Simulation summary

ScLa4Mg3 in P4/mmm; r2SCAN+D3(BJ)-ATM; atomic volume 30.8 Å³/atom
Cu2HgSiS2Te2 in Fmm2; HSE06 hybrid DFT; atomic volume 23.8 Å³/atom
Ag5Cu4 in Fmm2; r2SCAN meta-GGA; atomic volume 14.8 Å³/atom
SnZnO3 in R3m; r2SCAN+D3(BJ); atomic volume 12.3 Å³/atom
CsIBr2 in R-3m; DFT (PBEsol); atomic volume 38.6 Å³/atom
RuCa2H6 in Fm-3m; r2SCAN meta-GGA; atomic volume 10.3 Å³/atom
SnF3 in Fm-3m; DFT (PBEsol); atomic volume 20.5 Å³/atom
ZrMgO3 in I4/mcm; DFT (PBEsol); atomic volume 12.4 Å³/atom
AlZnAsS in Cm; r2SCAN meta-GGA; atomic volume 21.2 Å³/atom
ScAlInGaO6 in R3; DFT (PBEsol); atomic volume 10.6 Å³/atom
AlMo in P4/nmm; PET-OMAD-S (machine-learned potential); atomic volume 15.0 Å³/atom
ZnCoZr in P-62m; DFT (PBEsol); atomic volume 14.9 Å³/atom